DFT results

r²SCAN + T-matrix and Boltzmann transport predicts that Ir on In's site in bixbyite In2O3 in Ia-3 (S6-symmetric In site, charge +1, 1 unpaired electron, no free-carrier scattering, 1e20 defects/cm³, 300 K, relaxation-time approximation) (remark: this method missed its lab check on dopants that give free carriers; the defect's scattering is probably a little low; leaves out scattering by the defect's spin or reorientation) has a 50% accumulation frequency of the lattice thermal conductivity of 1.5 THz and a cutoff phonon mean free path for 50% accumulation of κ_lat of 120 nm.
PBEsol (partly with r²SCAN force constants) + T-matrix and Boltzmann transport gives a Cr substitutional on Al in aluminum nitride (300 K, defect conc. 1E20/cm3, q = -1, 4 unpaired e⁻, relaxation-time approx., excl. free-carrier scattering) (remark: the same calculation in r2SCAN missed its lab check on dopants that give free carriers; the defect's scattering is probably a little low; leaves out scattering by the defect's spin or reorientation; sensitive to a small gap between the defect's levels) a 50% accumulation frequency of the lattice thermal conductivity of 5.9 THz and a cutoff phonon mean free path for 50% accumulation of κ_lat of 68 nm.
r²SCAN + T-matrix and Boltzmann transport gives Fe at an interstitial site in alpha-alumina (defect conc. 1E20/cm³, zero charge, 2 unpaired e⁻, temp. 300 K, relaxation-time approx.) (remark: this method missed its lab check; leaves out scattering by the defect's spin or reorientation; may not be converged in the phonon mesh) a 50% accumulation frequency of the lattice thermal conductivity of 4.7 THz and a cutoff phonon mean free path for 50% accumulation of κ_lat of 34 nm.
HSE06 (partly with r²SCAN force constants) + T-matrix and Boltzmann transport gives a Nb substitutional on Si in 4H-silicon carbide in P6₃mc (4H, Si(k) site, q = -1, 2 unpaired electrons, phonon scattering by free carriers neglected, 1e20 defects/cm³, T = 300 K, relaxation-time approximation) (remark: the same calculation in r2SCAN missed its lab check on dopants that give free carriers; the defect's scattering is probably a little low; leaves out scattering by the defect's spin or reorientation; rough, as its electronic state depends on the k-points) a 50% accumulation frequency of the lattice thermal conductivity of 2.5 THz and a cutoff phonon mean free path for 50% accumulation of κ_lat of 1400 nm.